First-principles data

| Compound | Symmetry | Case | Theory | Theoretical bandgap energy [eV] |
|---|---|---|---|---|
| Ba3FeSn2O9 (barium iron tin oxide) | P-3m1, No. 164 | - | r2SCAN | 0.0 |
| BaNi2SnSb | P4/nmm | (100) surface, 4.5 Å film | PBEsol | 0.0 |
| intermetallic Ti3Pd7 (100) | C2/m, No. 12 | film thickness 6.9 Å | HSE06 | 0.0 |
| KScS2 (potassium scandium sulfide) | R-3m, No. 166 | (11-20) facet, film thickness 5.7 Å | HSE06 | 2.6 |